Calculated properties

In₃Lu₂La in P4/mmm, tetragonal by DFT-r2SCAN (remark: without LO-TO splitting) → highest Γ-point phonon frequency 124 cm-1
Ti₂FeLiO₆ in R3, rhombohedral by DFT-r2SCAN (remark: not the ground state; doubtful) → CBM effective mass 3.44 mₑ
Co7Al in Fm-3m by OFR2 → average DOS within approximately ±0.2 eV of the Fermi level 0.928 states/eV per atom, electron spin polarization in an energy window around EF -57.11 %, largest local spin magnetic moment μ_spin 1.644 μ_B
Si3GeC6 in Cm, +1.5% biaxial strain in the (100) plane, other dimensions held by DFT-HSE06 → theoretical bandgap 1.49 eV
CuHf₄N₂S in P-6m2, hexagonal by DFT-PBEsol → average DOS within approximately ±0.2 eV of the Fermi level 0.468 states/eV per atom, arithmetic mean of the Voigt and Reuss shear moduli 98.76 GPa, isotropic Young's modulus in the Voigt–Reuss–Hill (VRH) scheme 251.5 GPa, c11 316.5 GPa, c12 120.4 GPa, c13 124.4 GPa
AlGa₂B₃N₂P₄ in Cm, monoclinic, -0.75% equibiaxial strain in (001) by DFT-r2SCAN → lowest optical phonon frequency at Γ (imaginary shown as negative) 96.83 cm-1
Ca₂SeF₂ in I4/mmm, tetragonal by DFT-HSE06 → theoretical bandgap 3.71 eV
rubidium magnesium trichloride in Pm-3m, cubic by DFT (LDA) → static dielectric constant 8.9
CaSrNI in P-3m1, trigonal by DFT-PBEsol → ΔEf -1.29 eV per atom
Zn₂BeHgS₂Se₂ in P2, monoclinic by DFT-HSE06 → mass per unit volume 5.494 g/cm³, average nearest-neighbor distance ⟨dNN⟩ 2.288 Å, lattice parameter a 5.481 Å, lattice parameter b 5.568 Å, lattice constant c 5.571 Å, conventional unit-cell parameter β 90.64 deg
NbOClBr₂ in C2, monoclinic by rVV10 (remark: doubtful) → harmonic mean of the directional hole effective masses 2.031 mₑ
Cu₂Ni₃Co in P3m1, trigonal by DFT (LDA) → magnetic moment per atom 0.50 μ_B/atom
Bi₃Sb₂Te in P-3m1, trigonal by DFT-r2SCAN → lattice parameter a 4.489 Å, lattice constant c 11.21 Å, mass per unit volume 8.475 g/cm³, average nearest-neighbor distance ⟨dNN⟩ 3.163 Å
Cu₂BeCl₄ in I-42m, tetragonal, under 4 GPa by HSE03 → theoretical bandgap 3.90 eV
Al₂Cd₃ZnSr₂Si₂ in C2, monoclinic by r²SCAN+SOC → average DOS within approximately ±0.2 eV of the Fermi level 0.239 states/eV per atom
Y6InSnC2 in Fm-3m by DFT-PBEsol → cell volume per atom 22.8 Å3/atom
MgB2GeN4 in I-42m, at 4 GPa by DFT-r2SCAN → theoretical direct gap Eg,dir 3.746 eV
GaScY₂N in P4/mmm, tetragonal by DFT-HSE06 → theoretical bandgap 0.00 eV
YScInN3 in P2/m by DFT-HSE06 → cell volume per atom 12.8 Å3/atom
PdPtFeNb in I-4m2, tetragonal, lattice fixed to that of VFePtPd by DFT-r2SCAN → average DOS within approximately ±0.2 eV of the Fermi level 0.713 states/eV per atom, mean Fermi velocity ⟨vF⟩ 2.882 10⁵ m/s, electron spin polarization in an energy window around EF -55.58 %, largest local spin magnetic moment μ_spin 2.563 μ_B
Ga₂BN₂P in Imm2, orthorhombic, uniaxial strain ∥ [001]: +2%, transverse dimensions constant by DFT-HSE06 → theoretical bandgap 2.10 eV
WV in Fd-3m, cubic, 2:2 superlattice by HSE12s+SOC → theoretical bandgap 0.00 eV
ZnHg₂PbTe₄ in Pmm2, orthorhombic by PBEsol+D3 (remark: without LO-TO splitting) → highest Γ-point phonon frequency 199 cm-1
TaCrAs₂ in P-3m1, trigonal by DFT-PBEsol → c33 206.9 GPa, c44 149.3 GPa, highest phonon frequency at q = 0 for the cell used in the calculation 266.3 cm-1, largest local spin magnetic moment μ_spin 2.490 μ_B, Poisson's ratio (Hill) 0.270, polycrystalline longitudinal sound velocity 4.949 km/s